First-principles data

[HSE] Si-centred dangling bond with mixed Si₂Ge back-bonding in HfO₂/SiO₂/Si₀.₅Ge₀.₅(001) strained to Si, 0.6 Å into the Si0.5Ge0.5 from interface 4, the lower (001) face of Si0.5Ge0.5 against SiO2 (remark: one site in one model; this method missed its lab check): isotropic 29Si hyperfine parameter at the most spin-polarized atom in charge state 0 = -281.2 MHz
[rev-vdW-DF2//r2SCAN+rVV10] amorphous SiO₂ with 4.1×10¹⁴ OH/cm², reaction tBuCOOH → O2CtBu* + H* (by O-H scission, opening one of the surface's Si-O bonds; tBuCOOH = pivalic acid), 1.45 nm² cell (remark: r2SCAN+rVV10 missed its lab check on barriers; one patch of a glass that a learned potential made; the slab has a lower form): transition-state energy relative to the adsorbed state = 1.47 eV, ΔE_TS (vs. separated reactants) = 0.23 eV
[binary-encounter-Bethe (BEB) theory on Hartree-Fock orbitals with an ωB97M-V threshold] gaseous WOI, name: iodooxotungsten (remark: not checked against measurements; Hartree-Fock's electronic state may differ from DFT's): ionization rate constant K_iz for Maxwellian electrons at T_e = 2 eV = 4.4e-16 m³/s, ionization rate constant K_iz for Maxwellian electrons at T_e = 3 eV = 3.3e-15 m³/s, ionization rate constant K_iz for Maxwellian electrons at T_e = 5 eV = 1.9e-14 m³/s, ionization rate constant K_iz for Maxwellian electrons at T_e = 10 eV = 8.8e-14 m³/s
[HSE06 (relaxed in HSE06)] N on O's site in amorphous In-Ga-Zn oxide (In:Ga:Zn = 3:1:1), at an O site originally bonded to Ga at 1.87 Å, In at 2.18 Å, In at 2.25 Å, In at 2.30 Å (remark: a learned potential made the glass; not checked against measurements, and a related check on crystals missed; one site in one model): effective correlation energy U = -0.14 eV
[PBE0-D3(BJ)//ωB97X-D3(BJ)] dissociative electron attachment to gas-phase ZnCl(NH₂) yielding Zn(NH₂)⁻ + Cl (remark: not checked against measurements): 0 K thermochemical limit for the reaction = 3.40 eV
[HSE] ferroelectric orthorhombic HfO₂, Nᵢ center (remark: a lower state may be missing; a charge may not be stable; the host's gap may be too narrow; this method missed its lab check): (+3/+2) CTL above the VBM = 1.43 eV, (+3/+2) CTL below the CBM = 4.64 eV, (+2/+1) CTL above the VBM = 1.45 eV, (+2/+1) CTL below the CBM = 4.62 eV
[LDA on r2SCAN+rVV10 geometries] polar o-phase (Pca21) Hf₀.₅Zr₀.₅O₂ (100) film with 2 layers of metal ions and vacuum on both sides, polar axis c, Hf and Zr in alternate planes, with 2 × (O replaced by 2 F) on each face per 26 Å² cell (remark: not checked against measurements; rough, as the bare film leaves this phase): total-energy change per oxygen atom of the bare film replaced by 2 F, with uptake of HF and release of H₂O (exothermic if negative) = -2.205 eV
[r2SCAN+rVV10] α-AlF₃ (011̄2) surface with one additional AlF₃ unit on it, reaction Al(SCH3)* + 2 F* → AlF2(SCH3)(g) at the added Al atom (originally bonded to 5 F), 1.92 nm² cell (remark: not checked against measurements): desorption energy (E_des) of the etch product = 3.60 eV
[RPBE//rev-vdW-DF2] CHC(ads) layer on C49-TiSi₂(021) (Si-term., a < c < b), 1.36 nm² cell (remark: not checked against measurements; the surface itself rearranges): adlayer formation energy per adsorbate at 15.5/nm², with gaseous CH₄ and H₂ as reference states = 4.39 eV
[rev-vdW-DF2] Ti(CH3CH(CH3)OH)(CH3CH(CH3)O)N adsorbed on N/Ti-terminated TiN(100) (remark: this method missed its lab check): formation energy w.r.t. Ti(s) + CH₄(g) + H₂O(g) + NH₃(g) + H₂(g) = 1.21 eV
[HSE06 ΔSCF on r2SCAN geometries] Ge, Cᵢ center, at the measured lattice, charge 0, atom: Ge with 4 Ge at 2.47 to 2.56 Å, 3.9 Å from the defect (remark: such values missed their lab check; the ground state's spin is unsure; one k-point can split like atoms by about 0.3 eV): Ge 2p BE shift vs. pristine crystal = 0.04 eV
[r2SCAN+rVV10] CO adsorption on fluorinated rutile-phase TiO₂(110) (5.2 F_t and 5.2 F_br per nm²), coverage 0.87 per nm², intact (remark: the surface is metastable, as it has a lower form): surface distortion energy = 0.00 eV, deformation energy of the adsorbate = 0.00 eV, interaction energy of the strained adsorbate and surface in the distortion/interaction analysis = -0.14 eV, dispersion component of the adsorption energy from the nonlocal correlation functional = -0.09 eV, adsorption-induced change in zero-point energy = 0.02 eV, highest adsorbate harmonic frequency = 2201 1/cm
[rev-vdW-DF2] CF₃COOH adsorbed on W(110)-(2×1)-O with 0.5 ML O in threefold hollows, coverage 0.88 per nm², intact: shortest C-W bond length between adsorbate and surface = 2.22 Å
[RPBE] Cu(111)–Rh(111) junction of two fcc metals, listed from the bottom up, matched at 13:12 surface cells, strained by up to 1.1%, each crystal's close-packed rows turned from the last one's by 16° (remark: the same calculation in r2SCAN missed its lab check; an idealized interface): work of adhesion between lower Cu and upper Rh = 2.46 J m-2
[r²SCAN] amorphous In-Ga-Zn-O (In:Ga:Zn = 3:1:2), Ga atom (bonded to 4 O; 2.90 Å from the defect) at an O vacancy holding one H (charge -1; as H on metal; the missing O was bonded to 2 In and 1 Ga; nearest metals Ga at 1.8 Å, In at 2.2 Å, In at 2.4 Å, Ga at 3.4 Å and Zn at 3.5 Å) (remark: not checked against measurements; a learned potential made the glass; it may ionize in a larger cell; metals trap two of the electrons, and in HSE06 such forms are almost never as stable as charge +1; without the cell's charged background, about 0.2 eV higher per unit of positive charge; with the core hole its sign may differ): initial-state Ga 1s core-level binding energy shift relative to the Ga average in the defect-free film = -0.10 eV, initial-state contribution to the Ga 1s binding energy shift, referenced to the same atom with no defect present = -0.04 eV
[ωB97M-V/SMD//B3LYP-D4] first intermediate in the aqueous cleavage of the B-O bond of B(OH)2-OSi(OH)3 (a cluster model of borosilicate glass) by HF2⁻ with NH4⁺, 3 further explicit waters, etchant at 1 mol/L, its parts already together, associative path; at this point: adduct: bond order (Wiberg) of the B–O linkage to the departing fragment = 0.79, q_IAO(central B) = 0.93 e, IAO charge on the leaving O = -0.91 e, Wiberg bond order (WBO) of the new boron–fluorine bond = 0.66